Q: What does HSE06 ΔSCF on r²SCAN+rVV10 geometries give for a C atom (in C4H10O2Si; bonded to 3 H and C; one of 2 alike) of the adsorbed product of the step O-H* + O-Si(OEt)3* → (O)2Si(OEt)2* + EtOH (earlier: Si(OEt)4 binds at O-H and loses OEt as EtOH) on OH-terminated amorphous SiO2 (4.1 OH nm⁻²) (coverage 0.69 × 10¹⁴ cm⁻²) (remark: not checked against measurements; one small patch, and a learned potential made the glass; the surface is metastable, as it has a lower form; the product may have lower forms)?
A: The core-level C 1s binding-energy shift (relative to C bonded to 3 H and C in gaseous Si(OEt)4) is 0.13 eV.